formula & space group & case & theory & remark & height of the crossing point above the initial-state minimum in the configuration coordinate diagram, hole capture at q = -1 [eV] \\
\hline
monoclinic HfO2 & P21/c & Ni on Hf's site, net spin 2 μB at charge 0 and 1 μB at charge -1 & DD-r2SCAN & the spin is unsure; a lower electronic state was found; the carrier changes its orbital on the way; the host also self-traps holes; from an extrapolated curve; such barriers missed their lab check, and real ones can be far lower & 0.01 \\